Simulation summary

| Formula | Symmetry | System | Theory | Remark | Result |
|---|---|---|---|---|---|
| gaseous GeH2I | - | name: iodogermyl radical | binary-encounter-Bethe (BEB) theory on Hartree-Fock orbitals with an ωB97M-V threshold | not checked against measurements | peak total electron-impact ionization cross section 9.84 Å²; electron energy at the peak of the ionization cross section 54 eV |
| GaN (gallium mononitride) | P6₃mc, #186 | wurtzite structure, in compression along [2-1-10], other stresses relaxed | DFT-r2SCAN | past the peak, where the crystal may have given way; past the first instability in r2SCAN | volume change (at 28% compressive strain) -16.1 % |
| 2H-moly disulfide | - | La_Mo | DFT-HSE06 | - | distance from the La atom to its nearest neighbour, S (charge -3) 2.67 Å; displacement of the La atom from the lattice site (charge -3) 0.03 Å |
| InGaZnO₄ in a low-density amorphous state at 4.75 g/cm³ | - | In atom (bonded to 4 O; 3.34 Å from the defect) at an O vacancy holding one H (charge +1; as H on metal; the missing O was bonded to 1 In, 1 Ga and 2 Zn; nearest metals Zn at 1.7 Å, Zn at 1.9 Å, Ga at 2.2 Å, In at 2.5 Å and Zn at 3.1 Å) | LAK on r2SCAN geometries | such values missed their lab check, which had only other elements; a learned potential made the glass | quadrupole coupling C_Q of ¹¹⁵In -395 MHz |
| thermal Rh ALD on Rh(111) (Rh(hfac)(CO)₂/purge/CH₃CH₂I/purge/H₂/purge) | - | doses: 10 Pa for 2 s then 100 Pa for 10 s then 100 Pa for 10 s, with 5 s purges, hfac: hexafluoroacetylacetonate | a mean-field microkinetic model on optB88-vdW//rev-vdW-DF2 (worse than guessing on published processes) | this model missed its lab check; the model has no sink for the precursor's carbon, so any that stays limits growth; no sign that the precursor is stable | highest temperature of the ALD window (scanned from 50 to 400 °C) 400 °C |
| 4H-carborundum | - | Fᵢ, 4H polytype, charge -1, C3v symmetry, local vibrational mode: the 2nd highest of 2 found about its light atoms, mostly of atoms other than the defect's F, 2-fold degenerate, in a phonon gap | DFT-r2SCAN | its lab check passed, but had no case like this; further local modes may be missing | harmonic wavenumber 711 cm-1 |
| cluster of 4 Ni atoms on the clean Ta termination of θ-TaN(0001) | - | unreacted with the surface | DFT-PBEsol | the same calculation in r2SCAN+rVV10 missed its lab check | energy of the heaped or upright form less the flat-lying form 2.01 eV |
| Ga₂O₃ with an amorphous structure | - | O atom (bonded to 3 Ga at 1.85 to 1.90 Å) (the higher in coupling of 2 such), defect-free, quenched sample 3 | HSE06 on r2SCAN geometries | such values missed their lab check; a learned potential made the glass | quadrupole coupling C_Q of ¹⁷O 5.35 MHz |
| alpha-quartz SiO2 | P3221 | F on O's site, charge +1, C1 symmetry, atom: the defect's F, with 2 Si as neighbours | PBEsol at r2SCAN's lattice | - | single-atom (Einstein) wavenumber (stiffest axis, with all other atoms held) 522 cm-1 |
| amorphous 1:1:2 indium-gallium-zinc oxide | - | O atom (bonded to 1 In, 1 Ga and 1 Zn; 3.35 Å from the defect) at an O vacancy holding two H (charge +2; as one H on metal and a hydroxyl; the missing O was bonded to 1 In and 3 Zn; nearest metals Zn at 2.0 Å, Zn at 2.0 Å, In at 2.1 Å, Zn at 2.4 Å and Zn at 3.6 Å) | DFT-r2SCAN | not checked against measurements; a learned potential made the glass; without the cell's charged background, about 0.2 eV higher per unit of positive charge; with the core hole its sign may differ | initial-state O 1s binding-energy shift (relative to its element's mean in the defect-free film) -0.19 eV; initial-state O 1s binding-energy shift (relative to the same atom without the defect) 0.25 eV |
| gadolinium- and scandium-doped Pca2_1 Hf₀.₅Zr₀.₅O₂ with the two dopants on 6.25% and 6.25% of the cation sites respectively and 3.12% of the O sites vacant for charge compensation | - | stress-free, one quasi-random Hf14Zr14Gd2Sc2O62 cell, single domain, axis 1 the long one and 3 along the polarization as counted from fluorite | DFT-r2SCAN | not checked against measurements; the polar phase is strongly distorted | elastic constant C44 67 GPa; elastic constant C55 53 GPa; elastic constant C66 86 GPa |
| BN | F-43m | interstitial Cl | DD-RSH-CAM | a lower state may be missing; not converged with the cell's size; this method missed its lab check | transition level above valence band (0/-1) 4.89 eV; transition level below conduction band (0/-1) 1.65 eV |
| reaction RuCp(CO)2* → RuCp(CO)* + CO* on Ru(10-15) | - | - | RPBE//rev-vdW-DF2 | this method puts whole depositions too far uphill | reaction energy (each species adsorbed separately) -0.48 eV |
| amorphous 2:1:1 indium-gallium-zinc oxide | - | Ga atom (bonded to 4 O; 3.37 Å from the defect) at an O vacancy holding one H (charge +1; as H on metal; the missing O was bonded to 1 Ga and 2 Zn; nearest metals Ga at 1.9 Å, Zn at 2.0 Å, Zn at 2.8 Å, Zn at 3.0 Å and Zn at 3.3 Å) | HSE06 on r2SCAN geometries | such values missed their lab check; a learned potential made the glass | quadrupole coupling C_Q of ⁷¹Ga 10.9 MHz |
| aqueous [Ce(HO2)2(H2O)5]⁺ | - | distorted tricapped trigonal prismatic, doublet, ligand bound by 2 O and 2 OH, protonated at coordinated O ×2; ligand, in any protonation state: peroxide | B3LYP-D4/C-PCM with no outer waters | - | highest harmonic wavenumber 3843 cm-1 |
| adsorbate-free wurtzite-type ZnO(101̄0) | - | etch step HCl(g) → Cl (on 1 Zn) + H (on 1 O) (HCl splitting its H-Cl bond, starting over Zn and O), 1.34 nm² cell | r2SCAN+rVV10 | not checked against measurements | reaction energy (from the separated reactants to the product) -2.08 eV; energy of the same dissociation (from the separated reactants to its lowest product found, which may be bonded otherwise than in the equation) -2.23 eV |
| the gas-phase reaction Zn(C2H5)(acac) → Zn(C2H5)(CH3) + CH3C(O)CHCO | - | acac: acetylacetonate | rev-vdW-DF2//PBE0-D3(BJ) | the same calculation in ωB97M-V missed its lab check on main-group barriers; a bond opens before this saddle, over an unknown barrier | activation enthalpy at 298 K (one step) 213.0 kJ/mol |
| gas-phase ion-pair formation e⁻ + MgCpH → MgCp⁺ + H⁻ + e⁻ | - | - | r2SCAN-D4//ωB97X-D3(BJ) | not checked against measurements | thermochemical threshold energy at 0 K 8.84 eV |
| gas-phase dissociative electron attachment e⁻ + HMe-amd → CH3NCCH3 + NHMe⁻ | - | parent molecule: N,N'-dimethylacetamidine | CCSD(T)//ωB97X-D3(BJ) | not checked against measurements | thermochemical threshold energy at 0 K 3.44 eV |
| reaction Mo((CH3)3CN)2(N(CH3)2)2* → Mo((CH3)3CN)2(CH3NCH2)(N(CH3)2)* + H* on Mo(321) | - | - | rev-vdW-DF2 | this method puts whole depositions too far uphill | reaction energy (each species adsorbed separately) -1.52 eV |
| bixbyite diindium trioxide | - | Sb_In, S6-symmetric In site, charge +2, no free-carrier scattering, 1e20 defects/cm³ | PBEsol (partly with r2SCAN force constants) + T-matrix and Boltzmann transport | the same calculation in r2SCAN missed its lab check on dopants that give free carriers; the defect's scattering is probably a little low | mean phonon-defect scattering rate (0.5 THz) 0.0072 ns⁻¹; mean phonon-defect scattering rate (1 THz) 0.11 ns⁻¹; mean phonon-defect scattering rate (1.5 THz) 0.60 ns⁻¹; mean phonon-defect scattering rate (2 THz) 2.1 ns⁻¹; mean phonon-defect scattering rate (3 THz) 23 ns⁻¹; mean phonon-defect scattering rate (4 THz) 42 ns⁻¹ |
| single-layer MoS₂ with an amorphous Al₂O₃ overlayer | - | Al atom (bonded to 4 O at 1.70 to 1.81 Å; 2.0 Å into the amorphous Al2O3 from the interface) in a stack | r2SCAN ΔSCF on HSE06+D3(BJ) geometries | atoms' shifts narrowly missed their lab check; one small model of the interface; the frozen core made Al's shifts 12% off in test molecules | core-level Al 2p binding-energy shift (relative to the mean line inside the amorphous Al2O3) -0.82 eV |
| hydroxylated α-Al₂O₃(0001) (15.3 bridging OH/nm²) | - | Br atom (in Br3Hf; bonded to Hf; accepting an H bond from O; Br-Hf 2.61 Å) of the adsorbed product of the step O-H* + HfBr4 → O-HfBr3* + HBr, coverage 0.73 per nm² | PBEsol ΔSCF on r2SCAN+rVV10 geometries | not checked against measurements; the product may have lower forms | core-level Br 3d5/2 binding-energy shift (relative to Br bonded to Hf in gaseous HfBr4) -3.43 eV |
| Si-O bond breaking by H2O, with assistance from H₃PO₄, in the water-solvated Si(OH)₃-OSiH₃ cluster model of SiO₂ | - | 3 further explicit waters, etchant at 1 mol/L, associative path | DLPNO-CCSD(T)/CBS//B3LYP-D4 plus ωB97M-V/SMD solvation | this method missed its lab check | Gibbs energy of the product complex relative to the separated reactants (25 °C) 31.0 kJ/mol |
| Si (elemental silicon) | - | Yᵢ, charge 0, spin 3/2, about Td symmetry, nucleus: Si with 4 Si at 2.33 to 2.35 Å, 4.56 Å from the atom with the most spin, mean of 12 alike | DFT-HSE06 | the ground state is unsure; probably depends on the cell's size; the isotropic part lacks core polarization | isotropic ²⁹Si hyperfine coupling a -7.80 MHz; axial ²⁹Si hyperfine coupling b (A∥ = a + 2b) 0.05 MHz |
| B-alloyed layered hexagonal AlN (buckling fixed at zero) with an overall B cation fraction of 8.33% and layer-by-layer dopant filling of contiguous basal planes | - | stress-free, Al44B4N48 cell | r2SCAN+rVV10 | - | effective coordination number of Al 4.4; mean bond length of Al 1.923 Å; effective coordination number of B 3.1; mean bond length of B 1.580 Å; effective coordination number of N 3.9; mean bond length of N 1.864 Å |
| aqueous-phase Si–O bond scission in the SiO₂ cluster model Si(OSiH₃)₂(OH)-OSiH₃ by HF in the presence of acetic acid | - | 3 further explicit waters, etchant at 1 mol/L, its parts already together, associative path | ωB97M-V/C-PCM//B3LYP-D4 | this method missed its lab check | Gibbs energy barrier at 25 °C (largest rise from the reactants or any minimum reached first) 59.7 kJ/mol; log10 of the Eyring rate per bond in s⁻¹ (25 °C, 1 mol/L of preassociated etchant) 2.3 |
| gas-phase electron-impact dissociative ionization e + Bi(SiH₃)₂ → Bi(SiH₃)⁺ + SiH₃ + 2e | - | - | ωB97M-V//ωB97X-D3(BJ) | not checked against measurements | thermochemical threshold energy at 0 K 9.56 eV |
| an isolated pair of neutral Ga and Cd atoms | - | lowest electronic state found, head-on collision, by centre-of-mass energy | scalar-relativistic r2SCAN | not checked against measurements | distance of closest approach (at 1000 eV) 0.630 Å; distance of closest approach (at 3000 eV) 0.4551 Å |
| a Si dangling bond (backed by three Si) with added F near the interface of nitrided SiO2 on Si(001) | - | 1.4 Å into the Si from interface 1 | DFT-HSE06 | one site in one model | net spin moment (charge state 0) 0.00 μB; length of the F atom's shortest bond, to Si (charge state 0) 1.605 Å; intrinsic atomic orbital (IAO) charge of the F atom (charge state 0) -0.53 e |
| an O vacancy with added Se near the interface of amorphous SiO2 on amorphous InGaZnO4 (model 2) | - | 1.2 Å into the amorphous InGaZnO4 from interface 1 | DFT-r2SCAN | one site in one model; the glass itself may hold the carrier; its depth differs with its charge; the same calculation in HSE06 missed its lab check | transition level above valence band of amorphous InGaZnO4 (+2/0) 0.76 eV |
| a-Ga-Zn-O (cation ratio Ga:Zn = 1:2) | - | Zn atom (bonded to 4 O; 2.87 Å from the defect) at an O vacancy (charge +2; the missing O was bonded to 4 Zn; nearest metals Zn at 2.1 Å, Zn at 2.4 Å, Zn at 2.5 Å, Zn at 2.9 Å and Ga at 3.0 Å) | DFT-r2SCAN | such values missed their lab check; a learned potential made the glass; includes a lasting rearrangement of the glass | quadrupole coupling C_Q of ⁶⁷Zn 21.0 MHz; field-gradient asymmetry η 0.40 |